Simulation summary

1. reaction CH2NH* → CHNH* + H* on Si-terminated ZrSi2(021) (axes c < a < b): harmonic transition-state theory on rev-vdW-DF2 (remark: this method missed its lab check on barriers) base-10 logarithm of the forward reaction rate constant in s⁻¹ at 200 °C 5.3, base-10 logarithm of the forward reaction rate constant in s⁻¹ at 300 °C 6.7, base-10 logarithm of the forward reaction rate constant in s⁻¹ at 400 °C 7.7, log10(k$_{rev}$/s⁻¹) at 300 °C, per site at unit coverages 4.5, log10 of the reaction probability per gas-surface collision at 300 °C 0.0
2. 4H-SiC(000$\bar{1}$) with single-bilayer steps and hydrogen passivation everywhere but the reaction site, reaction SiCl2(g) + CH3* → CH2(SiHCl2)* (insertion in a surface bond) at a surface Si atom at a step's edge, neighbouring Si capped by H, 2.62 nm² simulation cell: ωB97M-V//r2SCAN+rVV10 (remark: not checked against measurements) activation energy from the adsorbed state 2.36 eV, apparent barrier referenced to separated reactants 1.75 eV, reverse barrier 3.55 eV, overall reaction barrier, maximum energy rise from any state to a subsequent state 2.36 eV
3. clean Mo(110), trichloro(propyl)silane adsorbed, surface cell area 1.12 nm²: r2SCAN+rVV10 adsorption energy of the intact molecule, negative when bound -1.02 eV
4. gas-phase reaction SnH3(NEtMe) → SnH4 + MeN=CHMe: PBE0-D3(BJ) (remark: not checked against measurements) one-step enthalpic barrier at 298 K 240.7 kJ/mol, molar entropy of activation for one step at 298 K and 1 bar -7 J/(mol K)
5. CuAu-I ordered InGaAs$_{2}$ (space group P$\bar{4}$m2, No. 115), indium vacancy, total spin moment of 1 μB in the 0 charge state and 2 μB in the -1 charge state: HSE06 (remark: a lower electronic state was found; such values missed their lab check) E(q = 0, R$_{eq}$ of q = -1) − E(q = 0, R$_{eq}$ of q = 0) 0.07 eV, Huang–Rhys factor in charge state 0, starting from the geometry of charge state -1 7.6, effective phonon frequency ħΩ for charge state 0 in the 0/-1 configuration coordinate diagram 7 meV, E(q = -1, R$_{eq}$ of q = 0) − E(q = -1, R$_{eq}$ of q = -1) 0.39 eV, Huang–Rhys factor in charge state -1, starting from the geometry of charge state 0 47, effective phonon frequency ħΩ for charge state -1 in the 0/-1 configuration coordinate diagram 8 meV
6. Nb(110) with 3.3 Cl/nm² on the terrace, etch step *NbOCl2 + *Cl → NbOCl3(g) (the Nb is an adatom, and takes Cl from the terrace), 1.23 nm² supercell: RPBE//r2SCAN+rVV10 (remark: not checked against measurements; the saddle may be that of another motion) barrier height measured from the initial state of the reaction path 0.62 eV, E$_{TS}$ − E$_{products}$(ads) 0.08 eV, overall activation barrier including product desorption (maximum energy increase from any state to a subsequent one) 2.72 eV
7. gas-phase reaction AlF → Al + F: a collision-limit estimate on ωB97M-V//PBE0-D3(BJ) (remark: not checked against measurements) maximum possible log10 k∞ at 200 °C, k∞ in s⁻¹ -59.4, maximum possible log10 k∞ at 300 °C, k∞ in s⁻¹ -46.2, maximum possible log10 k∞ at 400 °C, k∞ in s⁻¹ -37.0
8. CuCl (110) surface, reaction Cu* + Cl* + NH3(g) → Cu vacancy + Cu(NH2)(g) + HCl(g) at a top Cu atom (originally bonded to 3 Cl), 1.60 nm² supercell: RPBE//r2SCAN+rVV10 (remark: r2SCAN+rVV10 missed its lab check on which materials etch; the whole slab distorted, so it may not be the real surface) overall reaction energy, normalised to the number of atoms removed 2.92 eV
9. monoclinic HfO2 (space group P21/c), As on O's site, charge +2, spin 1/2, on the O site with 3 Hf at a mean 2.08 Å, about C1 symmetry, nucleus: O with 4 Hf at 2.13 to 2.28 Å, 2.79 Å from the atom with the most spin: DD-PBE0 on HSE06 geometries (remark: this charge is never the stable one) ¹⁷O isotropic hyperfine coupling constant -19.3 MHz, anisotropic part b of the ¹⁷O hyperfine interaction (A∥ = a$_{iso}$ + 2b) -6.26 MHz, ¹⁷O nuclear quadrupole coupling e²Qq/h 0.67 MHz, spin density integrated over the atom's Voronoi cell 0.046 electrons
10. alpha-aluminum oxide, substitutional yttrium on the aluminum site, total spin moment of 1 μB in the +1 charge state and 0 μB in the 0 charge state: HISS (remark: from an extrapolated curve; such barriers missed their lab check, and real ones can be far lower) hole capture barrier E$_{b}$ (classical, CCD, initial charge state q = 0) 0.10 eV, hole capture barrier from Marcus theory (initial charge state 0) 0.11 eV
11. the gas-phase reaction BMe2(NHtBu) → BMe2 + NHtBu: a collision-limit estimate on CCSD(T)//PBE0-D3(BJ) (remark: not checked against measurements) maximum possible log10 k∞ at 200 °C, k∞ in s⁻¹ -39.0, maximum possible log10 k∞ at 300 °C, k∞ in s⁻¹ -28.6, maximum possible log10 k∞ at 400 °C, k∞ in s⁻¹ -21.3
12. amorphous SiOCN with 11 at.% H (Si$_{40}$O$_{40}$N$_{18}$C$_{10}$H$_{14}$ model), one Cl2 molecule, at the bottleneck of one simulation cell, in a ring of 11 Si, 1 C, 3 N and 7 O atoms, centered 2.12 Å from the nearest atom of the unperturbed glass, shortest contact Cl–H 2.46 Å: r2SCAN+rVV10 (remark: the glass is a bond-switching model; for the intact gas, which may also react with the glass) hop length d over the migration barrier 2.9 angstrom, maximum displacement of any glass atom between the initial and final states of the hop 0.2 angstrom, E$_{TS}$ − E(shallower site) for that single hop at coarser settings 0.16 eV, hopping barrier for that one jump from its deeper minimum, using coarser settings 0.59 eV
13. S at the coincidence interface of Cu(111) with C-terminated 3C-SiC(-1-1-1), one solute atom per 0.72 nm², matched at 13:9 surface cells, rotated by 13.9°, SiC strained by -1.4% and -1.4%: PBEsol (remark: the same calculation in r2SCAN missed its lab check; an idealized interface, with no sites tried inside the SiC) Rice-Wang ΔW$_{sep}$ per solute, solute retained on the cleaved Cu surface (< 0 embrittling) -0.98 eV
14. amorphous SiO2 with 4.1 OH per nm², surface Si atom (bonded to 3 O, and to C of the adsorbate; 1.2 Å below the adsorbate-free surface's top heavy atom) beside reacted C2H2 (inserted into a surface Si-O bond), coverage 0.69 per nm²: HSE06 ΔSCF on r2SCAN+rVV10 geometries (remark: its lab check passed, but had no case like this; one small patch, and a learned potential made the glass; the surface is metastable, as it has a lower form; other products may be lower) Si 2p3/2 binding energy (referenced to the vacuum level of the adsorbate-free surface, calibrated to one measured line) 108.38 eV, Si 2p3/2 relative binding energy (substrate line set to zero) -0.53 eV
15. Si(001)-(2×1) with no spectator adsorbates around the reaction site, reaction SiH2* → Si* + H2(g) (elimination from an adsorbed fragment; the group's H leaves with one of its own H atoms) bridging neighbouring atoms of two dimers in one row (Si and Si), 2.36 nm² supercell: transition-state theory on r2SCAN+rVV10 (remark: not checked against measurements; the reference surface relaxed to a lower form) log10 of the rate coefficient for crossing the barrier, in s⁻¹, at 400 °C -0.5, log10 of the rate coefficient for crossing the barrier, in s⁻¹, at 600 °C 2.8, log10 of the rate coefficient for crossing the barrier, in s⁻¹, at 800 °C 4.8, log10 of the rate coefficient for crossing the barrier, in s⁻¹, at 1000 °C 6.3
16. native oxide of tungsten, modeled as amorphous WO$_{3}$ with 4.1 OH per nm², H2O adsorbed on a full inhibitor layer of butanethiol (bound by BuSH + OH* → C4H9S* + H2O; 4.1 per nm²), in-plane cell area 1.46 nm², pressure of the gas 10 Pa: transition-state theory on optB88-vdW//r2SCAN+rVV10 (remark: r2SCAN+rVV10 missed its lab check on layers' densities and losses; one patch of a glass that a learned potential made) log10 of the equilibrium fractional coverage of the molecular (non-dissociated) precursor state at 250 °C, ignoring its reactions -5.8
17. amorphous oxide with a metal composition of In:Ga:Zn = 3:1:2, O atom (bonded to 2 In and 1 Ga; 3.96 Å from the defect) at an O vacancy holding one H (charge +1; as H on metal; the missing O was bonded to 2 In and 1 Ga; nearest metals Ga at 1.8 Å, In at 2.2 Å, In at 2.4 Å, Ga at 3.4 Å and Zn at 3.5 Å): r²SCAN (remark: such values missed their lab check; a learned potential made the glass; the sign means little, as η is near 1) ¹⁷O quadrupole coupling constant (C_Q) -5.29 MHz, η (EFG) 0.96
18. gas-phase ion-pair formation e⁻ + AlMe2(SiMe3) → AlMe2⁺ + SiMe3⁻ + e⁻: B2GP-PLYP-D3(BJ)//ωB97X-D3(BJ) (remark: not checked against measurements) thermodynamic threshold energy at 0 K 8.24 eV
19. gas-phase reaction W(CO)3 → W(CO)2 + CO: a collision-limit estimate on ωB97M(2)//PBE0-D3(BJ) (remark: not checked against measurements) maximum possible log10 k∞ at 200 °C, k∞ in s⁻¹ -11.3, maximum possible log10 k∞ at 300 °C, k∞ in s⁻¹ -6.0, maximum possible log10 k∞ at 400 °C, k∞ in s⁻¹ -2.4
20. HfZrO4 (space group P-1), C on O's site, an ordered alloy, on the 2i site with 1 Hf + 2 Zr + 1 O neighbours at a mean 2.20 Å: HSE06 shortest C–O bond length, q = +2 1.44 angstrom, off-centre displacement of the C atom at charge +2 1.27 angstrom, shortest C–O bond length, q = +1 1.40 angstrom, off-centre displacement of the C atom at charge +1 0.97 angstrom, shortest C–O bond length, q = 0 1.53 angstrom, off-centre displacement of the C atom at charge 0 0.92 angstrom
21. Si$_{2}$N$_{2}$O in the amorphous state, reaction Si-N + H2O → Si-OH + H-N of one molecule with one Si-N bond, at one 1.87 Å bond picked for a low product, with the attacked Si bonded to 1 O and 3 N, and the leaving N to 3 Si at angles of 89° and 153° to the bond, at the transition state: r2SCAN+rVV10 (remark: a learned potential made the glass; the highest of 2 saddles; a higher saddle may lie on the way) Bader charge on Si at the site of attack 3.13 e, AIM charge on the departing nitrogen atom -2.18 e, q$_{Bader}$(O of the molecule) -1.37 e, net Bader charge on the transferring H 0.60 e
22. anatase TiO2 with 2 Y for Ti and 2 Cl for O in 8 formula units, lowest arrangement found, stress-free, space group P-1, the ideal anatase cell's axes a ≤ b, single domain at 0 K and fixed strain: LDA (remark: the same calculation in r2SCAN+rVV10 missed its lab check; functionals give different forms of the anatase cell) dielectric constant along b between fields of ±1 MV/cm 41.6, b-axis polarisation at 1 MV/cm relative to zero field 3.59 μC cm⁻², stored energy density at 1 MV/cm along the b axis 1.79 J/cm³
23. substrate-free ZrO$_{2}$ film 6 cation layers thick, cut parallel to the (110) plane of the tetragonal P42/nmc crystal, 1 adsorbed HCl per face per 26 Å² surface unit cell, indices based on a 3.6 × 3.6 × 5.2 Å unit cell: r2SCAN+rVV10 (remark: not checked against measurements; the film left that phase as it relaxed, and what it became depends on the search) mean d(M–O_4c) at the surface 2.21 angstrom, average Bader charge of surface O_4c -1.35 e, ⟨M–OH⟩ bond length for surface OH shared by 2 metal centers 2.15 angstrom, mean Bader charge q$_{B}$ of surface OH species shared by 2 metal centres -0.69 e
24. unimolecular decomposition of the free SbO$_{2}$F cation to O + SbOF⁺: ωB97M-V//ωB97X-D3(BJ) (remark: not checked against measurements; unsure, as CCSD(T) disagrees) 0 K dissociation energy 0.72 eV